Simulation summary

UAs2O6 in P-3m1, trigonal / PBEsol / softest optical mode frequency at q = 0 (negative if unstable) -186.2 cm-1 / average high-frequency dielectric constant 9.370 / polarization-averaged long-wavelength refractive index 3.061
Cr2TiNbN4 in Cm, monoclinic / PET-OMat-S (machine-learned potential) / softest optical mode frequency at q = 0 (negative if unstable) 92.72 cm-1